First-principles data

compound	symmetry	functional	result
SrZrSi2O7	C2	r2SCAN	abs(CQ) for Zr 27.2 MHz; highest Zr NQR frequency 7.90 MHz; electric field gradient Vzz at Si 2.33 ×10²¹ V/m²; asymmetry parameter of the electric field gradient at Si 0.98
Cs2UTa3O12	R-3m	r2SCAN	calculated band gap Eg 0.00 eV
Sc2O	P-3m1	HSE06	maximum absolute site-projected moment within Sc spheres 0.26 μB
InGeSe	R-3m	r2SCAN+rVV10	conduction-band effective mass 0.07 m_0
Mg6Pd5Sn	Immm	r2SCAN	Pd 4d contribution to N(EF) in states per eV per Pd atom 0.17; Sn 5s contribution to N(EF) in states per eV per Sn atom 0.070; Sn 5p contribution to N(EF) in states per eV per Sn atom 0.63
RaSr2OsO6(O2)	P2/m	r2SCAN	avg. Bader vol. (Ra) 25.8 Å3; avg. Bader vol. (Sr) 15.7 Å3; avg. Bader vol. (Os) 8.8 Å3; avg. Bader vol. (O) 13.0 Å3
antiperovskite Mn3CuN	Pm-3m	r2SCAN	wavelength of the reflectance dip 450 nm; reflectance at the dip 39 %
NdGa	Cmcm	r2SCAN	local magnetic moment on Nd excluding 4f moments 0.10 μB